Simulation summary

ωB97X-D3(BJ) run on gaseous Mo(NtBu)F⁺, triplet, cation of: (tert-butylimido)fluoromolybdenum finished: d(Mo–N) = 1.658 Å, d(Mo–F) = 1.843 Å, angle F-Mo-N = 111 °
ωB97X-D3(BJ) run on gaseous Mo(NtBu)2Br⁻, singlet, anion of: bromobis(tert-butylimido)molybdenum finished: Mo–N interatomic distance (central atom to ligand) = 1.741 Å, d(Mo–Br) = 2.525 Å, smallest Br–Mo–N bond angle = 123 °, ∠(Br–Mo–N)_max = 124 °, angle N-Mo-N = 113 °
PBE0-D3(BJ) run on gaseous Mo(NEtMe)4 finished: Mo-N internuclear separation (center-ligand) = 1.934 Å, intrinsic atomic orbital (IAO) charge of the central Mo atom = 1.11 e, net atomic charge of the central molybdenum atom by Bader partitioning = 1.90 e
ωB97X-D3(BJ) run on gaseous Mo(NCMe)⁻, sextet, anion of: (acetonitrile)molybdenum (remark: a ground state's spin is unsure) finished: d(Mo–N) = 2.055 Å
ωB97X-V run on product complex (PC) of MoCl5(g) + Si(NH2)3(g) → MoCl4(g) + SiCl(NH2)3(g), triplet; second reactant: a molecular model of a K centre, which is a threefold Si with an unpaired electron; surface modeled: silicon nitride finished: d(Mo–N) of the additional bond between the reactants = 2.31 Å, Mo–N Mayer BO (additional inter-reactant bond) = 0.41, Hirshfeld fragment charge (first reactant) = -0.44 e, net spin population on the first reactant fragment = 1.94
ωB97X-D3(BJ) run on the gas-phase reaction MoH2Cp2 + Si(NH2)4 → MoH(NH2)Cp2 + SiH(NH2)3, second reactant: a molecular model of an amino group; surface modeled: silicon nitride finished: d(Mo–N) of the new bond in the first product = 2.08 Å, MBO of the newly formed Mo–N bond in product 1 = 0.96, q_Mo (Hirshfeld, product 1) = 0.47 e, r(Si–H) for the bond formed in the second product = 1.49 Å, Si–H Mayer bond order in the second product (new bond) = 0.95, Si Hirshfeld charge (product 2) = 0.42 e
PBE0-D3(BJ) run on gaseous Mo(NMe2)4 finished: Mo-N internuclear separation (center-ligand) = 1.934 Å, intrinsic atomic orbital (IAO) charge of the central Mo atom = 1.11 e, net atomic charge of the central molybdenum atom by Bader partitioning = 1.90 e
ωB97X-D3(BJ) run on gas-phase reaction MoF6 + Si(NH2)(OSiH3)3 → Mo(NHSi(OSiH3)3)F5 + HF, second reactant: a molecular model of an amino group on oxide; surface modeled: silicon oxynitride finished: d(Mo–N) of the new bond in the first product = 1.89 Å, MBO of the newly formed Mo–N bond in product 1 = 1.31, q_Mo (Hirshfeld, product 1) = 1.08 e, r(H–F) for the bond formed in the second product = 0.93 Å, H–F Mayer bond order in the second product (new bond) = 0.97
PBE0-D3(BJ) run on gaseous Mo(NtBu)2I2 finished: Mo-N internuclear separation (center-ligand) = 1.711 Å, Mo-I internuclear separation (center-ligand) = 2.642 Å, intrinsic atomic orbital (IAO) charge of the central Mo atom = 1.08 e, net atomic charge of the central molybdenum atom by Bader partitioning = 1.93 e
ωB97X-D3(BJ) run on gaseous Mo(NtBu)(OH)⁻, triplet, anion of: (tert-butylimido)(hydroxo)molybdenum finished: d(Mo–N) = 1.745 Å, d(Mo–O) = 1.955 Å, angle N-Mo-O = 164 °
PBE0-D3(BJ) run on gaseous Mo(NH2)6 finished: Mo-N internuclear separation (center-ligand) = 1.981 Å, intrinsic atomic orbital (IAO) charge of the central Mo atom = 1.65 e, net atomic charge of the central molybdenum atom by Bader partitioning = 2.59 e
PBE0-D3(BJ) run on gaseous Mo(NtBu)2Br2 finished: Mo-N internuclear separation (center-ligand) = 1.711 Å, Mo-Br internuclear separation (center-ligand) = 2.436 Å, intrinsic atomic orbital (IAO) charge of the central Mo atom = 1.20 e, net atomic charge of the central molybdenum atom by Bader partitioning = 2.09 e
ωB97X-D3(BJ) run on the gas-phase reaction MoH2Cp2 + SiH3NHSiH3 → MoH(N(SiH3)2)Cp2 + H2, second reactant: a molecular model of an imide bridge; surface modeled: silicon nitride finished: d(Mo–N) of the new bond in the first product = 2.13 Å, MBO of the newly formed Mo–N bond in product 1 = 0.67, q_Mo (Hirshfeld, product 1) = 0.50 e, interatomic distance for the second product's new H-H bond = 0.76 Å, Mayer bond order of the new H-H bond in the second product = 1.00
ωB97X-D3(BJ) run on gaseous Mo(NtBu)2⁻, quartet, anion of: bis(tert-butylimido)molybdenum finished: Mo–N interatomic distance (central atom to ligand) = 1.800 Å, angle N-Mo-N = 141 °
ωB97X-D3(BJ) run on gaseous Mo(NtBu)2Cl2⁺, doublet, cation of: bis(tert-butylimido)dichloromolybdenum finished: Mo–N interatomic distance (central atom to ligand) = 1.725 Å, Mo–Cl interatomic distance (central atom to ligand) = 2.229 Å, angle Cl-Mo-Cl = 119 °, smallest Cl–Mo–N bond angle = 109 °, ∠(Cl–Mo–N)_max = 110 °, angle N-Mo-N = 98 °
ωB97X-D3(BJ) run on gas-phase protolysis MoO2Cl2 + (CH3)2NNH2 → MoO2(CH3N(CH3)NH)Cl + HCl finished: d(Mo–N) of the new bond in the first product = 2.01 Å, MBO of the newly formed Mo–N bond in product 1 = 1.35, q_Mo (Hirshfeld, product 1) = 0.84 e, r(H–Cl) for the bond formed in the second product = 1.28 Å, H–Cl Mayer bond order in the second product (new bond) = 0.99
ωB97X-D3(BJ) run on gas-phase reaction MoCl5 + Si(NH2)(OSiH3)3 → Mo(NHSi(OSiH3)3)Cl4 + HCl, second reactant: a molecular model of an amino group on oxide; surface modeled: silicon oxynitride finished: d(Mo–N) of the new bond in the first product = 1.86 Å, MBO of the newly formed Mo–N bond in product 1 = 1.28, q_Mo (Hirshfeld, product 1) = 0.72 e, r(H–Cl) for the bond formed in the second product = 1.28 Å, H–Cl Mayer bond order in the second product (new bond) = 0.99
ωB97X-D3(BJ) run on reaction MoOCl3(g) + SiH3N(CH3)2(g) → MoO(N(CH3)2)Cl2(g) + SiH3Cl(g) finished: d(Mo–N) of the new bond in the first product = 1.88 Å, MBO of the newly formed Mo–N bond in product 1 = 1.13, q_Mo (Hirshfeld, product 1) = 0.73 e, r(Si–Cl) for the bond formed in the second product = 2.05 Å, Si–Cl Mayer bond order in the second product (new bond) = 1.13, Si Hirshfeld charge (product 2) = 0.34 e
ωB97X-D3(BJ) run on gas-phase reaction MoF6 + Si(NH2)4 → Mo(NHSi(NH2)3)F5 + HF, second reactant: a molecular model of an amino group; surface modeled: silicon nitride finished: d(Mo–N) of the new bond in the first product = 1.87 Å, MBO of the newly formed Mo–N bond in product 1 = 1.39, q_Mo (Hirshfeld, product 1) = 1.05 e, r(H–F) for the bond formed in the second product = 0.93 Å, H–F Mayer bond order in the second product (new bond) = 0.97
ωB97X-D3(BJ) run on protolytic ligand substitution of MoF6(g) with (CH3)2NNH2(g) that produces Mo(CH3N(CH3)NH)F5(g) and releases HF(g) finished: d(Mo–N) of the new bond in the first product = 2.01 Å, MBO of the newly formed Mo–N bond in product 1 = 1.58, q_Mo (Hirshfeld, product 1) = 0.97 e, r(H–F) for the bond formed in the second product = 0.93 Å, H–F Mayer bond order in the second product (new bond) = 0.97
ωB97X-D3(BJ) run on gaseous Mo(NtBu)2Cl, name: bis(tert-butylimido)chloromolybdenum finished: Mo–N interatomic distance (central atom to ligand) = 1.719 Å, d(Mo–Cl) = 2.312 Å, angle Cl-Mo-N = 120 °, angle N-Mo-N = 112 °
ωB97X-D3(BJ) run on product complex of the gas-phase reaction Mo(N(CH3)2)4 + SiH3OH → Mo(N(CH3)2)3(OSiH3) + HN(CH3)2, singlet; second reactant: a molecular model of a lone silanol, in its smallest model; surface modeled: silica finished: Mo–N distance (bond broken in the reaction) = 2.46 Å, Mayer bond order of the Mo–N bond broken in the reaction = 0.25, H–O distance (bond broken in the reaction) = 2.66 Å, Mayer bond order of the H–O bond broken in the reaction = 0.00, Mo–O distance (bond formed in the reaction) = 1.94 Å, Mo-O MBO (bond formed on reaction) = 0.69
ωB97X-D3(BJ) run on gaseous Mo(NH2)2⁺, quartet, cation of: diamidomolybdenum finished: Mo–N interatomic distance (central atom to ligand) = 1.883 Å, angle N-Mo-N = 113 °
PBE0-D3(BJ) run on gaseous Mo(NtBu)2Cl2 finished: Mo-N internuclear separation (center-ligand) = 1.712 Å, Mo-Cl internuclear separation (center-ligand) = 2.288 Å, intrinsic atomic orbital (IAO) charge of the central Mo atom = 1.28 e, net atomic charge of the central molybdenum atom by Bader partitioning = 2.20 e